At the RPBE level, Ta substituting for Sn (site 2 of 3) in SnSiC2 in P3m1 (1 in 9) (remark: doubtful) shows a net spin moment of the cell of 0.250 μB and a largest spin moment on one atom of 0.121 μB.
At the DFT (PBEsol) level, Al substituting for Si (site 1 of 2) in HfSnSi2O8 in I-4m2 (1 in 6) (remark: doubtful) shows a net spin moment of the cell of 0.486 μB and a largest spin moment on one atom of 0.041 μB.